When the (0001) trigonal HfGe2N4 surface (P-3m1, trigonal) is calculated with r2SCAN, the surface energy is 0.08 J/m².
We ran r2SCAN on the (010) surface of Al6TeO12 (P-1) and found that its surface energy is 1.61 J/m².
When the (001) orthorhombic LiIn3AlP3TeS surface (Imm2, orthorhombic) is calculated with r²SCAN+rVV10, the surface energy is 0.51 J/m².
When the (010) surface of In2B3Se3 (P-1) is calculated with r2SCAN, the surface energy is 0.06 J/m².